Calculated properties

With PBEsol ΔSCF on r²SCAN+rVV10 geometries, we obtain for an O atom (bonded to C and Al) of intact adsorbed Al(OMe)3 on hydroxylated α-cristobalite SiO$_2$(101) (single silanols, 4.9 OH/nm²) (adsorbed at an areal density of 0.61/nm²) (remark: its lab check passed, but had no case like this) an O 1s binding energy (referenced to the vacuum level of the adsorbate-free surface, calibrated to one measured line) of 536.88 eV and an E$_B$(O 1s) − E$_B$(substrate O 1s) of -1.06 eV.